DFT results

TiSnS4 (P-3m1, trigonal); SevenNet-0+D3(BJ) (machine-learned potential); lowest optical phonon at the zone centre (negative if imaginary): 31.85 cm⁻¹
CsCl-type ruthenium monosilicide, biaxial ε_∥ = -1.5%, (110) plane; r2SCAN; lowest optical phonon at the zone centre (negative if imaginary): 211.3 cm⁻¹
B2 CoFe, biaxial ε_∥ = -3.6%, (001) plane; PBEsol; lowest optical phonon at the zone centre (negative if imaginary): 256.7 cm⁻¹
VMo3N4 (P2/m, monoclinic); PET-MAD-S 1.6 (machine-learned potential); lowest optical phonon at the zone centre (negative if imaginary): -220.3 cm⁻¹
Ta2VC3 (P-6); vdW-DF-cx; lowest optical phonon at the zone centre (negative if imaginary): 115.3 cm⁻¹
boron arsenide (P6_3/mmc, hexagonal), +3% uniaxial deformation along [11-20]; vdW-DF; lowest optical phonon at the zone centre (negative if imaginary): 27.24 cm⁻¹
SrCeO3 (P3m1), +2.4% biaxial strain in the (0001) plane; PBE; lowest optical phonon at the zone centre (negative if imaginary): 103.1 cm⁻¹; mean electronic relative permittivity: 5.873; long-wavelength refractive index (mean over directions): 2.424
titanium nitride, -1% uniaxial deformation along [001]; GFN1-xTB (tight binding); lowest optical phonon at the zone centre (negative if imaginary): 274.6 cm⁻¹
ordered ScGa0.5Al0.5O3 (Cm, monoclinic); SevenNet-0 (machine-learned potential); lowest optical phonon at the zone centre (negative if imaginary): 97.75 cm⁻¹
GeZr2O6 (C222, orthorhombic), lattice fixed to that of GeTi2O6; PBE; lowest optical phonon at the zone centre (negative if imaginary): -171.9 cm⁻¹; mean electronic relative permittivity: 2.865; long-wavelength refractive index (mean over directions): 1.693
half-Heusler lithium zinc nitride; PBEsol; lowest optical phonon at the zone centre (negative if imaginary): 340.6 cm⁻¹
ZrSiGe2 (P3m1); MACE-MPA-0 (machine-learned potential); lowest optical phonon at the zone centre (negative if imaginary): -61.75 cm⁻¹
trigonal tellurium, biaxial ε_∥ = -1%, (0001) plane; PBE+D3+SOC; lowest optical phonon at the zone centre (negative if imaginary): 73.48 cm⁻¹
B2NSb (R3m, rhombohedral); MACE-MPA-0 (machine-learned potential) (remark: doubtful: it relaxed to a cell whose proportions differ from the given one's by over 8%); lowest optical phonon at the zone centre (negative if imaginary): 161.9 cm⁻¹
Rb2TaCl6 (Fm-3m, cubic); PET-OMat-S (machine-learned potential); lowest optical phonon at the zone centre (negative if imaginary): 24.85 cm⁻¹
OsRuAs4 (P2/m, monoclinic); PET-MAD-S 1.6 (machine-learned potential); lowest optical phonon at the zone centre (negative if imaginary): 130.7 cm⁻¹
ordered In0.5Al0.5P0.5Sb0.5 (R3m, rhombohedral), biaxial ε_∥ = -2%, (0001) plane; r2SCAN; lowest optical phonon at the zone centre (negative if imaginary): 53.80 cm⁻¹
LaFeSi (P4/nmm, tetragonal), -0.5% uniaxial deformation along [110]; PBEsol; lowest optical phonon at the zone centre (negative if imaginary): 97.43 cm⁻¹
ordered In0.5Al0.5N (P3m1, trigonal); PBEsol; lowest optical phonon at the zone centre (negative if imaginary): 142.8 cm⁻¹
PbHgTe2 (R-3m, rhombohedral); PET-OMAD-S (machine-learned potential); lowest optical phonon at the zone centre (negative if imaginary): 48.27 cm⁻¹
ordered LiCl0.8Br0.2 (I4/mmm, tetragonal), 16 GPa; r2SCAN+rVV10; lowest optical phonon at the zone centre (negative if imaginary): 84.46 cm⁻¹
ordered Mg0.5Cd0.5SnS2 (Amm2, orthorhombic); MACE-MPA-0 (machine-learned potential); lowest optical phonon at the zone centre (negative if imaginary): 39.54 cm⁻¹
titanium orthosilicate (P-3m1, trigonal); MACE-MPA-0 (machine-learned potential); lowest optical phonon at the zone centre (negative if imaginary): -189.2 cm⁻¹
ordered In0.5Al0.5Sb (P-4m2, tetragonal), biaxial ε_∥ = -1.5%, (001) plane; MACE-MPA-0 (machine-learned potential); lowest optical phonon at the zone centre (negative if imaginary): 52.67 cm⁻¹
GeSi4C (Imm2, orthorhombic); PET-OMat-S (machine-learned potential); lowest optical phonon at the zone centre (negative if imaginary): 119.2 cm⁻¹
ordered MoSe1.5Te0.5 (P3m1, trigonal), -0.75% uniaxial deformation along [0001]; PBE+D3(BJ); lowest optical phonon at the zone centre (negative if imaginary): 32.54 cm⁻¹
ordered InP0.125As0.75Sb0.125 (Pmm2, orthorhombic); PET-OMAD-S (machine-learned potential); lowest optical phonon at the zone centre (negative if imaginary): 43.94 cm⁻¹
BiSbSTe2, sheet, +1.5% biaxial strain in its plane; PBEsol; lowest optical phonon at the zone centre (negative if imaginary): 40.69 cm⁻¹
Bi2SbTe3 (P-3m1, trigonal); PET-OMat-S (machine-learned potential); lowest optical phonon at the zone centre (negative if imaginary): 55.62 cm⁻¹
TlInP2 (R3m, rhombohedral), biaxial ε_∥ = +2%, (11-20) plane; LDA; lowest optical phonon at the zone centre (negative if imaginary): 45.23 cm⁻¹
ordered Sn0.5Ge0.5Se, 2D sheet, +4% in-plane biaxial strain; PBEsol; lowest optical phonon at the zone centre (negative if imaginary): 57.78 cm⁻¹
ordered MgTe0.5Se0.5 (P-6m2, hexagonal); PBEsol; lowest optical phonon at the zone centre (negative if imaginary): 105.8 cm⁻¹